| Formula | System | Method | Remark | Initial-state Zn 1s core-level binding energy shift relative to the Zn average in the defect-free film [eV] | Initial-state chemical shift of the Zn 1s XPS binding energy from the same atom's defect-free value [eV] |
|---|---|---|---|---|---|
| non-crystalline InGaZnO4 | Zn atom (bonded to 4 O; to 3 O without the defect; 2.69 Å from the defect) at interstitial H (charge +1; as a hydroxyl; nearest metals Ga at 2.5 Å, Zn at 2.5 Å, Zn at 2.7 Å, Ga at 2.7 Å and Ga at 2.8 Å) | r2SCAN meta-GGA | not checked against measurements; a learned potential made the glass; includes a lasting rearrangement of the glass; without the cell's charged background, about 0.2 eV higher per unit of positive charge; with the core hole its sign may differ | 0.37 | -0.43 |